compound  symmetry  case  theory  Bader charge on Sc [e]  d$_{min}$(Sc-Si) [Å]  dilation normal to the plane of the sheet [Å]
CoSi$_{2}$  #225  cleavage through a sheet of Sc on Co sites in the (111) plane, fluorite-type structure, 2.05 Sc per nm² or 1 per 4 primitive cells of the plane, neutral cell, cut between atomic planes 1.53 Å apart, with Si outermost on both sides, with Sc in the crystal before cleaving  DFT-r2SCAN  1.34  2.596  0.13